First-principles data

At the PBE level, KGdCr2O6 in P4/mmm (-4.5% biaxial strain in the (001) plane) shows an average volume per atom of 10.7 A^3/atom.
According to PBE, Mg4ZrHfO8 in C2/m has a harmonic mean of the directional hole effective masses of 1.850 m0.
At the AM05 level, an ultrathin sheet of PbO (lead(II) oxide) (under an in-plane biaxial strain of -0.5%) shows a softest optical mode frequency at q = 0 (negative if unstable) of 78.20 cm^-1.
According to r²SCAN+rVV10, Hf2Si (dihafnium silicide) in R-3m has a density of states within about 0.2 eV of the Fermi energy of 0.387 states/eV per atom and a mean Fermi speed of 3.264 10⁵ m/s.
According to PBE0@PBE, Ga2AlPAs2 in P3m1 (uniaxially strained by +1.2% along [0001]) has a calculated energy gap of 2.17 eV.
According to vdW-DF-cx+U, Ca2AuAgSb4 in P-4m2 has a density of states within about 0.2 eV of the Fermi energy of 0.471 states/eV per atom.
At the PET-OMat-S (machine-learned potential) level, PtPdNi2Si4 in Pm shows an enthalpy of formation of -0.53 eV atom⁻¹.
According to PET-OMat-S (machine-learned potential), CoPtAl2 in P4/mmm has an enthalpy of formation of -0.77 eV atom⁻¹.
According to PET-MAD-S 1.6 (machine-learned potential), ZrSi4C5 in I-4 (remark: without LO-TO splitting) has a highest Γ-point phonon frequency of 823 cm^-1.
At the PBE level, Li2AuCl3 in P-3m1 shows an enthalpy of formation of -1.13 eV atom⁻¹.
At the SevenNet-0 (machine-learned potential) level, Co2AgCu in R3m shows an enthalpy of formation of 0.18 eV atom⁻¹.
At the LAK level, SrAl2HfO6 in P4/mmm (remark: doubtful: it includes the strain energy of another functional's geometry) shows an enthalpy of formation of -3.23 eV atom⁻¹.